GaN(0001), with NH2 on three in four of the top Ga atoms and NH3 on the rest, after replacing 8.6 NH2 per nm² by Br (1.05 nm² cell) was studied in r2SCAN+rVV10 (remark: a rebuilt layer, which a real surface needn't reach; the polar slab has an unscreened field), where its mean Bader charge before the modification (lifted surface Ga bonded to 2 Br of the added atoms) equals 1.67 e and its mean Bader charge after the modification (lifted surface Ga bonded to 2 Br of the added atoms) equals 1.57 e.
Within ωB97M-V//ωB97X-D3(BJ), the gas-phase dissociation SeCl(NEt2)⁻ (in loosely held pieces) → SeCl⁻ + NEt2 (remark: not checked against measurements) is found to have a dissociation energy at 0 K of 1.63 eV.